DFT results

Q: What does PBEsol give for Ir2ZnGa (P4/mmm)?
A: The lowest zone-center optical phonon frequency (negative if imaginary) is 97.02 cm^-1.